crystal	space group	functional	result
V<sub>6</sub>AlSn	#200	r²SCAN	sizes of spin moments (with spin-orbit coupling, V) 1.32 μB
BiMg<sub>30</sub>MnO<sub>32</sub>	#123	r2SCAN+U	sizes of spin moments (with spin-orbit coupling, Mn) 4.19 μB
PbCdNiF<sub>6</sub>	#163	r2SCAN+U	sizes of spin moments (with spin-orbit coupling, Ni) 1.75 μB
CaEuPd4Tl2	P-6m2	r²SCAN	sizes of spin moments (with spin-orbit coupling, Eu) 6.69 μB; net spin moment (with spin-orbit coupling) 7.01 μB per formula unit